| crystal | space group | theory | result |
|---|---|---|---|
| Co8 Li3 Si8 Ti3 V5 | R3m | r²SCAN | formation energy -0.56 eV per atom |
| Pt5 Si1 Zr1 | P4/mmm | r²SCAN | volume 15.9 Å³ per atom |